Computed values

| Formula | Case | Functional | Remark | Result |
|---|---|---|---|---|
| aqueous TaO(OH)₂-OTaO(OH)₂ + Cl⁻ reaction (Ta–O cleavage, Ta₂O₅ cluster model) | extra explicit waters: 3, etchant: 1 M, path: new group binds to the metal first | LC-ωPBE-D3(BJ)/SMD//B3LYP-D4 | this method missed its lab check; the metal has fewer neighbors than in many solids, so may react far more easily than its film; the metal may hold too few waters; ωB97M-V's barriers on metals are below measured ones; forms with a further bridge, which can be much lower, were left out | overall free-energy barrier ΔG‡ (25 °C, largest climb from the reactants or any earlier minimum, even an off-pathway one) 64.2 kJ/mol; log10 of the Eyring rate constant per bond (s⁻¹) at 25 °C and 1 M etchant 1.6 |
| aqueous-phase acidic hydrolysis of the silicon–nitrogen bond by H₃O⁺ in silicon nitride modeled as the Si(NH₂)₃-NHSi(NH₂)₃ cluster | 3 additional explicit H₂O, etchant at 1 mol L⁻¹, alternative pathway (associative) rather than the lowest found | PBE0-D3(BJ)/SMD//B3LYP-D4 | this method missed its lab check; ωB97M-V's Si-N barriers are far below those from measured etch rates | largest free energy barrier at 25 °C measured from the reactants or any preceding minimum 56.9 kJ/mol |
| breaking of the silicon-silicon bond in Si(OH)F₂-SiH₃ (a molecular model of silicon) by HF under aqueous conditions | 3 additional explicit H₂O, etchant at 1 mol L⁻¹, alternative pathway (associative) rather than the lowest found | LC-ωPBE-D3(BJ)/SMD//B3LYP-D4 | this method missed its lab check | largest free energy barrier at 25 °C measured from the reactants or any preceding minimum 115.1 kJ/mol |
| Ga(OH)₂(H₂O)–PH₂ + H2O (aqueous Ga–P cleavage, GaP cluster model) | pure-water hydrolysis, 2 explicit water molecules added | DLPNO-CCSD(T)/CBS//B3LYP-D4 plus ωB97M-V/SMD solvation | this method missed its lab check; the metal has fewer neighbors than in many solids, so may react far more easily than its film; the metal may hold too few waters; ωB97M-V's barriers on metals are below measured ones | largest free energy barrier at 25 °C measured from the reactants or any preceding minimum 76.2 kJ/mol; lg(k/s⁻¹) per bond from Eyring theory in pure H2O at 25 °C -0.6 |
| breaking of the silicon–silicon bond in Si(GeH₃)(SiH₃)(OH)-SiH₃ (a molecular model of SiGe) by the OH⁻ ion in water | associative attack at 1 molar etchant, with 3 more water molecules included explicitly | PBE0-D3(BJ)/SMD//B3LYP-D4 | this method missed its lab check | largest free energy barrier at 25 °C measured from the reactants or any preceding minimum 61.8 kJ/mol; log10 of the Eyring rate constant per bond (s⁻¹) at 25 °C and 1 M etchant 2.0 |
| breaking of the silicon-silicon bond in Si(SiH₃)₂F-SiH₃ (a molecular model of silicon) by the HF₂⁻ ion in water | 3 additional explicit H₂O, etchant at 1 mol L⁻¹, alternative pathway (associative) rather than the lowest found | LC-ωPBE-D3(BJ)/SMD//B3LYP-D4 | this method missed its lab check; rough, as a constrained structure stands in for a saddle | largest free energy barrier at 25 °C measured from the reactants or any preceding minimum 97.8 kJ/mol |
| reaction of the SiO₂ model cluster Si(OSiH₃)₂F-OSiH₃ with HF₂⁻ and NH₄⁺ in water that breaks the Si–O bond | associative route in 1 M pre-associated etchant with 3 extra explicit solvent waters | ωB97M-V/SMD//B3LYP-D4 | this method missed its lab check | largest free energy barrier at 25 °C measured from the reactants or any preceding minimum 53.7 kJ/mol; log10 of the reaction rate per bond in 1/s from the Eyring equation at 25 °C with the preassociated etchant complex at 1 M 3.4 |
| the aqueous cleavage of the Ge-O bond of GeCl(OH)2-OGeH3 (a cluster model of GeO2) by F⁻ | 3 further explicit waters, etchant at 1 mol/L, associative path | PBE0-D3(BJ)/SMD//B3LYP-D4 | this method missed its lab check | largest free energy barrier at 25 °C measured from the reactants or any preceding minimum 60.7 kJ/mol; log10 of the Eyring rate constant per bond (s⁻¹) at 25 °C and 1 M etchant 2.2 |
| rupture of the Si–N linkage of SiF₃-NHSiH₃, a molecular model of silicon nitride, by HF together with H₃PO₄ in aqueous medium | associative mechanism, not the lowest pathway located, 3 additional explicit waters, preformed etchant complex at 1 mol/L | r2SCAN-D4/SMD//B3LYP-D4 | this method missed its lab check; rough, as a constrained structure stands in for a saddle; the vibrations don't confirm a saddle; ωB97M-V's Si-N barriers are far below those from measured etch rates | largest free energy barrier at 25 °C measured from the reactants or any preceding minimum 51.1 kJ/mol |
| aqueous-phase hydrolysis of the Si-O linkage by H₃O⁺ in the Si(OH)₃-OSi(OH)₃ cluster representing SiO₂ | associative attack at 1 molar etchant, with 4 more water molecules included explicitly | r2SCAN-D4/SMD//B3LYP-D4 | this method missed its lab check; probably too high, as the hydronium must stay beside the bond | largest free energy barrier at 25 °C measured from the reactants or any preceding minimum 76.9 kJ/mol; log10 of the Eyring rate constant per bond (s⁻¹) at 25 °C and 1 M etchant -0.7 |
| Si(NH₂)₂F-NHSiH₃ + H₃PO₄ reaction in water (Si–N bond breaking, silicon nitride cluster model) | 1 further explicit water, etchant at 1 mol/L, associative path | LC-ωPBE-D3(BJ)/SMD//B3LYP-D4 | this method missed its lab check; probably overstates the barrier, as another protonated group would leave first; ωB97M-V's Si-N barriers are far below those from measured etch rates | largest free energy barrier at 25 °C measured from the reactants or any preceding minimum 33.1 kJ/mol; log10 of the Eyring rate constant per bond (s⁻¹) at 25 °C and 1 M etchant 7.0 |
| Ga-P bond breaking by OH⁻(aq) in GaP modeled as a Ga(OH)₂(H₂O)-PH₂ cluster | no further explicit waters, etchant at 1 mol/L, an alternative to the lowest path found, hydrolysis | DLPNO-CCSD(T)/CBS//B3LYP-D4 plus ωB97M-V/SMD solvation | this method missed its lab check; the metal has fewer neighbors than in many solids, so may react far more easily than its film; the metal may hold too few waters; with so few waters the separated reactants lie too high, so the etchant seems too reactive; ωB97M-V's barriers on metals are below measured ones | largest free energy barrier at 25 °C measured from the reactants or any preceding minimum 125.6 kJ/mol |
| rupture of the Si–O linkage of Si(OSiH₃)₂(OH)-OSiH₃ (a molecular model of SiO₂) on attack by HF together with H₃PO₄ in water | associative route in 1 M pre-associated etchant with 3 extra explicit solvent waters | r2SCAN-D4/SMD//B3LYP-D4 | this method missed its lab check | largest free energy barrier at 25 °C measured from the reactants or any preceding minimum 53.9 kJ/mol; log10 of the reaction rate per bond in 1/s from the Eyring equation at 25 °C with the preassociated etchant complex at 1 M 3.3 |
| the aqueous cleavage of the Si-Ge bond of SiH(GeH3)2-GeH3 (a cluster model of SiGe) by water | 3 further explicit waters, in pure water, an alternative to the lowest path found, direct path with no adduct | LC-ωPBE-D3(BJ)/SMD//B3LYP-D4 | this method missed its lab check; rough, as a constrained structure stands in for a saddle; ωB97M-V's barriers for Ge and SiGe are far above those from measured etch rates | largest free energy barrier at 25 °C measured from the reactants or any preceding minimum 145.2 kJ/mol |
| the aqueous cleavage of the Si-O bond of SiH(SiH3)2-OH (a cluster model of silicon) by HF with H3O⁺ | 3 further explicit waters, etchant at 1 mol/L, its parts already together, associative path | LC-ωPBE-D3(BJ)/SMD//B3LYP-D4 | this method missed its lab check | largest free energy barrier at 25 °C measured from the reactants or any preceding minimum 43.1 kJ/mol; log10 of the reaction rate per bond in 1/s from the Eyring equation at 25 °C with the preassociated etchant complex at 1 M 5.3 |
| F⁻-assisted aqueous reaction SiF₃-NHSiH₃ + H2O (Si–N cleavage, silicon nitride cluster model) | associative attack at 1 molar etchant, with 3 more water molecules included explicitly | ωB97M-V/SMD//B3LYP-D4 | this method missed its lab check; another path, with a much lower barrier, may be taken instead; ωB97M-V's Si-N barriers are far below those from measured etch rates | largest free energy barrier at 25 °C measured from the reactants or any preceding minimum 72.6 kJ/mol; log10 of the Eyring rate constant per bond (s⁻¹) at 25 °C and 1 M etchant 0.1 |